GLLB-SC predicts that MgSnS2 [P4/nmm, #129] (at 4 GPa) has a harmonic average of the effective mass of holes over crystal directions of 0.862 m0.

PBEsol predicts that Hg4S2SeTe [P3m1, #156] (P3m1 order with 20% unlike pairs) (remark: doubtful) has an E_form of -0.14 eV/atom.

SevenNet-l3i5 (machine-learned potential) gives Ti3TaSi8 [Cm, #8] (+2.4% uniaxial strain along [010]) an average volume per atom of 14.7 Å³/atom.

PBEsol predicts that Ni3AgCuIn [P-6m2, #187] (at 2.5 GPa) has a length of lattice vector a of 4.227 angstrom, a unit cell dimension c of 5.061 angstrom, a density of 9.802 g/cm³, an average nearest-neighbor distance of 2.470 angstrom, a shortest center-to-vertex distance in the Cu coordination polyhedron of 2.441 angstrom and a longest Cu bond length in the first coordination shell of 2.749 angstrom.

PBEsol predicts that Y4BiAsO4 [C2/m, #12] (-3% uniaxial strain along [010]) has a length of lattice vector a of 13.55 angstrom, a lattice parameter b of 3.695 angstrom, a unit cell dimension c of 7.672 angstrom, a density of 6.321 g/cm³, an average nearest-neighbor distance of 2.424 angstrom and a shortest center-to-vertex distance in the As coordination polyhedron of 3.350 angstrom.

WC predicts that Sr2Hg4CdIn [R-3m, #166] (remark: doubtful: it includes the strain energy of another functional's geometry) has an E_form of -0.46 eV/atom.

PET-OMat-S (machine-learned potential) gives ordered Ta1.5Nb0.5O5 [Pmm2, #25] (+4.5% uniaxial strain along [001]) an average volume per atom of 13.2 Å³/atom.

PET-OMAD-S+D3(BJ) (machine-learned potential) gives HfZrSnS6 [P3m1, #156] (+1% biaxial strain in the (0001) plane) an elastic strain energy of 2.017 meV atom⁻¹ and a mean biaxial stress (tension positive) of 1.554 GPa.

vdW-DF-C09 gives ordered Mg0.5Cd0.5Se [R3m, #160] a theoretical band gap of 1.42 eV.

PW91 gives Li2TaNbO6 [C2] (+3% uniaxial strain along [001], other dimensions held) (remark: doubtful) a harmonic average of the effective mass of holes over crystal directions of 1.619 m0.

EAM (force field) gives CoAg2Cu [P2/m, #10] (+1.6% biaxial strain in the (010) plane) an average volume per atom of 14.9 Å³/atom.

LDA gives Cu2Sc2S3Se [C2, #5] (-1% uniaxial strain along [100]) a theoretical band gap of 1.09 eV.